Computed values

1. Si hopping along the Rh/TiN coincidence interface (Rh(111) ∥ TiN(111), N-terminated), 16:13 coincidence cell, rotation angle 13.9°, TiN strained by -0.4% and -0.4%: RPBE (remark: the same calculation in r2SCAN missed its lab check; an idealized interface) segregation energy from the Rh lattice interior, most stable bulk site as reference (negative = stable segregation) -0.21 eV
2. N at the Σ9 (114)[1-10] symmetric tilt grain boundary in fcc Rh, 0.82 solute atoms per nm²: PBEsol (remark: the same calculation in r2SCAN missed its lab check) ΔE_seg of the lowest-energy segregation site vs. the most stable bulk Rh site (negative = favourable) -1.08 eV
3. interfacial diffusion of S at the Rh(111)/α-quartz SiO₂(0001) coincidence interface with O termination, 13:4 coincidence cell, rotation angle 13.9°, SiO₂ strained by -1.5% and -1.5%: r2SCAN (remark: this method missed its lab check; an idealized interface) segregation energy from the Rh lattice interior, most stable bulk site as reference (negative = stable segregation) -1.96 eV